Simulation summary

| Formula | Space group | Theory | Result |
|---|---|---|---|
| LaNiAl$_{11}$ | C2/m | r2SCAN | elastic constant (C11) 157 GPa; elastic constant (C12) 55.6 GPa; elastic constant (C13) 67.3 GPa; elastic constant (C22) 174 GPa; elastic constant (C23) 71.3 GPa; elastic constant (C33) 101 GPa |
| Fe$_{2}$VAl | Fm$\bar{3}$m | r2SCAN | nearest neighbours (Fe–Al) 2.45 Å; nearest neighbours (Fe–V) 2.45 Å |
| Sc4SnAsTe2 | P2/m | r2SCAN | field gradient Vzz (Sn) -1.72 ×10²¹ V/m²; field gradient's asymmetry (Sn) 0.12; field gradient Vzz (As) -0.56 ×10²¹ V/m²; field gradient's asymmetry (As) 0.50; quadrupole coupling size (As) 4.24 MHz; highest NQR line (As) 2.21 MHz |
| GdNiB$_{5}$O$_{10}$ | P2$_{1}$/c | HSE06 | calculated least direct gap 5.38 eV |